First-principles data

Ca3LaCr2Ti2O12 [P1, #1] | r2SCAN+U | magnetic moment 0.00 μB per atom
TiTaC [P3m1, #156] | r2SCAN | magnetic moment 0.17 μB per atom
Ti4Fe4Si7 [I4/mmm] | r2SCAN | magnetic moment 0.00 μB per atom
V6CrPt [Amm2] | r2SCAN | magnetic moment 0.03 μB per atom
Ti2(PO4)3 [R-3c] | r2SCAN | magnetic moment 0.06 μB per atom
barbosalite (Fe3(PO4)2(OH)2) | r2SCAN+U | magnetic moment 0.00 μB per atom
Eu2FeVO6 [P21/c] | r2SCAN+U | magnetic moment 0.90 μB per atom
Sc3CoAu2 [P4/mmm, #123] | r2SCAN | magnetic moment 0.00 μB per atom
ScZr2Ge2 [P4/mbm, #127] | r2SCAN | magnetic moment 0.17 μB per atom
Ni6GaSn [P-6m2] | r2SCAN | magnetic moment 0.00 μB per atom
Sc3Mg12Ag [P4/mmm, #123] | r2SCAN | magnetic moment 0.00 μB per atom
Y2ScAg [P4/mmm, #123] | r2SCAN | magnetic moment 0.58 μB per atom
FeRhAu2 [P4mm, #99] | r2SCAN | magnetic moment 1.03 μB per atom
Mn2Co2GeSi [Pmc21, #26] | r2SCAN | magnetic moment 1.33 μB per atom
Sc3As2 [P4/m] | r2SCAN | magnetic moment 0.19 μB per atom
ScRu6Ga5 [Cmmm, #65] | r2SCAN | magnetic moment 0.13 μB per atom